Calculated properties

monoclinic Ge2 S3 Sn4 Te3 [Pm, monoclinic] was studied in HSE06 hybrid DFT, where its calculated maximum bandgap in the neighbourhood of the Fermi energy equals 0.448 eV and its calculated E_LUMO − E_HOMO equals 0.448 eV.
Te substituting for Br in PtCl2Br2 [P-1] (1 in 14) was studied in HSE06+D3(BJ) (remark: doubtful), where its calculated maximum bandgap in the neighbourhood of the Fermi energy equals 1.420 eV.
Neutral interstitial tellurium in rhombohedral ordered ZnSe₀.₆Te₀.₄ [R3m, rhombohedral] (periodic cell with 40 atoms) was studied in r2SCAN meta-GGA, where its calculated maximum bandgap in the neighbourhood of the Fermi energy equals 1.170 eV and its calculated E_LUMO − E_HOMO equals 1.170 eV.
monoclinic Cl1 H2 Nd1 O2 [P2₁/m, monoclinic] was studied in HISS, where its calculated maximum bandgap in the neighbourhood of the Fermi energy equals 6.735 eV, its calculated E_LUMO − E_HOMO equals 6.735 eV and its max. atomic spin moment m_s equals 2.904 μB.
Within OFR2, antimony replacing tin in orthorhombic ordered Mg₀.₅Cd₁.₅SnO₄ [Imm2, orthorhombic] (1 in every 4 substituted) is found to have a calculated maximum bandgap in the neighbourhood of the Fermi energy of 0.558 eV and a calculated E_LUMO − E_HOMO of 0.000 eV.
Zinc replacing cadmium in tetragonal CdF₂ (cadmium difluoride) [P4₂/mnm, tetragonal] (1 in every 8 substituted) was studied in HSE06 hybrid DFT, where its calculated maximum bandgap in the neighbourhood of the Fermi energy equals 5.029 eV and its calculated E_LUMO − E_HOMO equals 5.029 eV. Experimentally, undoped CdF2 (cubic fluorite, Fm-3m) has a band gap of 8.0 eV.
Sn3PtS6Se2 [P3m1] was studied in HSE06+D3(BJ), where its calculated maximum bandgap in the neighbourhood of the Fermi energy equals 0.908 eV and its calculated E_LUMO − E_HOMO equals 0.908 eV.
A neutral Si-on-Sn antisite in Sn2GeSiO8 [P2/m] (48-atom cell) was studied in HSE06 hybrid DFT, where its calculated maximum bandgap in the neighbourhood of the Fermi energy equals 3.210 eV and its calculated E_LUMO − E_HOMO equals 3.210 eV.
trigonal Pt2 S8 Sn1 Ti1 [P3m1, trigonal] was studied in TASK, where its calculated maximum bandgap in the neighbourhood of the Fermi energy equals 0.409 eV and its calculated E_LUMO − E_HOMO equals 0.409 eV.
Within HSE06 hybrid DFT, germanium replacing nitrogen in monoclinic N2 Sc4 Se3 [C2/m, monoclinic] (1 in every 6 substituted) (remark: doubtful) is found to have a calculated maximum bandgap in the neighbourhood of the Fermi energy of 0.665 eV.
Within GGA-PBEsol, tetragonal Cd1 Cs1 Li1 Te2 [I4̄m2, tetragonal] is found to have a calculated maximum bandgap in the neighbourhood of the Fermi energy of 1.548 eV and a calculated E_LUMO − E_HOMO of 1.548 eV.
The neutral oxygen vacancy (next to 3 Si) in orthorhombic O8 Si3 Zr1 [Cmmm, orthorhombic] (periodic cell with 24 atoms) was studied in HSE06 hybrid DFT (remark: doubtful), where its calculated maximum bandgap in the neighbourhood of the Fermi energy equals 2.247 eV.